Calculated properties

[r²SCAN] LaCo2Zn (Pmma): mean Bader basin volume (La) = 22.9 Å³, mean Bader basin volume (Co) = 14.1 Å³, mean Bader basin volume (Zn) = 20.9 Å³
[r2SCAN+rVV10] tetragonal Sr2Pd4InBi3 (P-4m2): wavelength (dip in reflectance) = 460 nm, reflectance (dip in reflectance) = 28 %